Calculated properties

HSE06 on r²SCAN geometries run on reduced-density amorphous InGaZnO4 (ρ = 4.75 g cm⁻³), H atom (neighbours Ga at 1.53 Å (which has 3 O); nearest O at 2.86 and 2.91 Å) at interstitial H (charge -1; as H on metal; nearest metals Ga at 1.5 Å, Ga at 3.2 Å and In at 4.0 Å) (remark: such values missed their lab check, which had only other elements; a learned potential made the glass; usually not the lowest form at this charge) finished: nuclear quadrupole coupling constant C_Q of ²H = 0.082 MHz, EFG asymmetry parameter η = 0.01